Computed values

HSE gives a gallium–zinc defect pair (Ga_Si–Zn_Si) in diamond cubic elemental silicon (space group #227) (charge 0, spin 1/2, about Cs symmetry, nucleus: Si with 1 Zn at 2.32 Å and 3 Si at 2.33 to 2.36 Å, 4.06 Å from the atom with the most spin) (remark: probably depends on the cell's size) a N↑ − N↓ in the atom's Voronoi cell of 0.001 electrons, an atomic s spin population ρs (PAW sphere) of -0.002 electrons and a d-orbital spin population in the atom's PAW sphere of 0.002 electrons.

r2SCAN on HSE06 geometries gives interstitial Ti in 4H-SiC (space group P63mc) (4H polytype, charge +3, spin 1/2, about Cs symmetry, nucleus: C with 4 Si at 1.91 to 2.13 Å and 1 Ti at 1.96 Å, 1.96 Å from the atom with the most spin) (remark: a mean over unlike nuclei or directions) a N↑ − N↓ in the atom's Voronoi cell of 0.027 electrons.